Compound; Symmetry; System; Theory; Remark; E_surf [J m⁻²]
YPd4HgCd; Cmmm; (110) surface plane; DFT (LDA); -; 1.6
TlMo2O5; C2/m; (100) surface plane; DFT-r2SCAN; -; 0.1
MgSi2O5; Pbcn; (111) surface plane; DFT-r2SCAN; perhaps lowered by a distortion; 1.1
monoclinic CuO; C2/c; (11-3) surface plane; r2SCAN+U+rVV10; -; 1.6
Hf8N5; P-4m2; (100) surface plane; DFT-r2SCAN; -; 1.8
Y6Pt7Zn; R-3; (3-2-12) surface plane; DFT-r2SCAN; -; 1.1
W3NiGa2C; Fd-3m; (331) surface plane, spin polarisation off; DFT-PBEsol; -; 2.6
LaZn2AlSi; Imm2; (103) surface plane; r2SCAN+rVV10; -; 1.3
CaLaScHfO6; Pc; (100) surface plane; DFT-r2SCAN; -; 1.4
CuZn23O24; Cmmm; (011) surface plane; DFT-r2SCAN; -; 0.9
RbSiF5; P-3m1; (01-12) surface plane; r2SCAN+rVV10; -; 0.2
Na3In2AlTe6; I-42d; (105) surface plane; r2SCAN+rVV10; -; 0.4
MgCdSe2; P-4m2; (100) surface plane; DFT-r2SCAN; -; 0.5
NaPtGa2; R-3m; (0001) surface; r2SCAN+rVV10; -; 0.2
AlTa3N4; P63/mmc; (20-21) surface plane; DFT-PBEsol; -; 2.9
TaGa2Al; I4/mmm; (001) surface plane; DFT-r2SCAN; -; 1.8